{"formula": "Ni₂NdAs₂", "sg": "I4/mmm", "xc": "r2SCAN meta-GGA", "D_calc [g/cm^3]": 8.22, "E_compound − E_competing phases [meV per atom]": 24, "Fermi-level density of states [per eV per atom]": 0.37}
{"formula": "ZnRhDy", "sg": "Pnma", "xc": "r2SCAN meta-GGA", "cell volume per atom [Å3/atom]": 18.5}